At the r2SCAN+rVV10 level, Mg(H2PO4)2·2H2O in P2_1/c, monoclinic shows a square root of the a-axis mean-square displacement of P at 298 K of 0.092 angstrom, a u_rms(P) along b at 298 K of 0.085 angstrom, an rms displacement of P along c at 298 K of 0.076 angstrom, a square root of the a-axis mean-square displacement of O at 298 K of 0.117 angstrom, a u_rms(O) along b at 298 K of 0.119 angstrom and an rms displacement of O along c at 298 K of 0.108 angstrom. According to r2SCAN+U, nickel manganese vanadium oxide (NiMnV4O12) in C2, monoclinic (remark: without LO-TO splitting) has a top zone-centre optical mode of 961 1/cm.